Computed values

Task: estimate the MACE-MPA-0 (machine-learned potential) result for ordered Si₀.₅Ge₀.₅ (space group #1) (remark: doubtful).
Answer: energy of mixing from Ge and Si in the R-3 structure 40.90 meV/atom